{"compound": "SrZn2O3", "space_group": "Immm", "system": "F on O's site, site 2c at 0.5 0.5 0", "method": "r2SCAN with HSE06 band edges", "ε(0/+) − E_v [eV]": 2.97, "E_c − ε(0/+) [eV]": 0.01}
{"compound": "ordered Ga1.5Al0.5O3", "space_group": "No. 148", "system": "missing Ga atom, Wyckoff 6c, x = 0, y = 0, z = 0.32", "method": "r2SCAN with HSE06 band edges", "E_ZPL (electron capture, initial charge -2) [eV]": 2.72, "relaxation energy for electron capture in charge state -2 [eV]": 1.31, "⟨ħω⟩ (e⁻ capture, initial q = -2) [meV]": 66, "lower bound on the electron–phonon coupling strength (Huang–Rhys S) for electron capture at defect charge -2": 19.9, "classical activation energy for non-radiative electron capture by a centre of charge -2 [eV]": 0.38, "emission peak energy for radiative electron capture in charge state -2 [eV]": 1.41}
{"compound": "Ca2 Hf3 O8(110)", "space_group": "No. 12", "system": "top layer O, then O and Ca, from the bulk band edges", "method": "HSE06", "valence band maximum below the vacuum level [eV]": 7.36}
{"compound": "Ge1 O6 Se2", "space_group": "No. 205", "system": "missing O atom", "method": "r2SCAN with HSE06 band edges", "ε(+/2+) − E_v [eV]": 1.42, "E_c − ε(+/2+) [eV]": 3.67, "ε(0/+) − E_v [eV]": 2.50, "E_c − ε(0/+) [eV]": 2.59, "ε(−/0) − E_v [eV]": 4.67, "E_c − ε(−/0) [eV]": 0.42}
{"compound": "Co1 H5 Zr2(100)", "space_group": "No. 130", "system": "top layer H, then Zr", "method": "r2SCAN", "work function φ [eV]": 3.04}
{"compound": "Ba6 Nb4 O18 Sn1", "space_group": "No. 166", "system": "Sn antisite on the Nb site, Wyckoff 6c, x = 0, y = 0, z = 0.28", "method": "HSE06", "remark": "further charges may be stable", "ε(0/+) − E_v [eV]": 0.30, "E_c − ε(0/+) [eV]": 4.47, "ε(−/0) − E_v [eV]": 0.54, "E_c − ε(−/0) [eV]": 4.22}
{"compound": "N1 O1 S2 Y3", "space_group": "No. 12", "system": "missing Y atom, Wyckoff position 4i (0.2, 0, 0.67), at the chemical potential limit that most favours the defect", "method": "r2SCAN with HSE06 band edges", "defect formation energy at the valence band maximum (q = +3) [eV]": 2.96, "defect formation energy at the valence band maximum (q = +2) [eV]": 3.44, "defect formation energy at the valence band maximum (q = +1) [eV]": 4.19, "defect formation energy at the valence band maximum (q = 0) [eV]": 5.56, "defect formation energy at the valence band maximum (q = -2) [eV]": 8.32, "defect formation energy at the valence band maximum (q = -3) [eV]": 10.17}
{"compound": "Ge1 S3 Sn1", "space_group": "No. 14", "system": "Ge antisite on the Sn site", "method": "r2SCAN+rVV10 with HSE06 band edges", "E_ZPL (electron capture, initial charge -1) [eV]": 1.18, "relaxation energy for electron capture in charge state -1 [eV]": 0.89, "⟨ħω⟩ (e⁻ capture, initial q = -1) [meV]": 20, "lower bound on the electron–phonon coupling strength (Huang–Rhys S) for electron capture at defect charge -1": 43.8, "classical activation energy for non-radiative electron capture by a centre of charge -1 [eV]": 0.02}
{"compound": "Ag2 Be1 S4 Sn1(110)", "space_group": "No. 121", "system": "top layer a half layer of Ag, then S", "method": "r2SCAN", "mean of the two principal surface stresses (tension positive) [N/m]": 0.8}
{"compound": "D03 Cu3Al", "system": "Ru at infinite dilution", "method": "r2SCAN", "remark": "it replaces Cu; with a chemical potential of -0.06 eV for the replaced atom", "enthalpy of solution from the pure element [eV]": -0.04}
{"compound": "Li2 Mg1 Si1", "space_group": "No. 215", "system": "missing Si atom", "method": "HSE06", "remark": "further charges may be stable", "ε(+/2+) − E_v [eV]": 0.42, "E_c − ε(+/2+) [eV]": 0.07, "ε(0/+) − E_v [eV]": 0.48, "E_c − ε(0/+) [eV]": 0.02}
{"compound": "pre-perovskite PbTiO3", "system": "Ti interstitial", "method": "r2SCAN with HSE06 band edges", "remark": "further charges may be stable", "no. of unpaired e⁻ (charge +4)": 0.00, "no. of unpaired e⁻ (charge +3)": 1, "no. of unpaired e⁻ (charge +2)": 0.00, "no. of unpaired e⁻ (charge +1)": 1}
{"compound": "cubic perovskite SrSnO3(100)", "system": "top layer SnO2, then SrO, from the bulk band edges", "method": "HSE06", "CBM depth below vacuum [eV]": 2.89}
{"compound": "Al1 Ca8 Ga2(010)", "space_group": "No. 12", "system": "top layer Al1 Ca8 Ga2, then Al1 Ca8 Ga2", "method": "r2SCAN", "work function φ [eV]": 3.12}
{"compound": "L10 MnIr", "space_group": "No. 123", "system": "Mo at infinite dilution", "method": "r2SCAN", "remark": "it replaces Mn", "solution energy at the solubility limit [eV]": 0.45, "volume change ΔV [Å³ per solute atom]": 4.0, "magnetic moment of the solute atom [μB]": 0.5}
{"compound": "Co1 La1 Mn1 Si2(101)", "space_group": "No. 119", "system": "top layer Mn, then Si", "method": "r2SCAN", "work function φ [eV]": 4.17}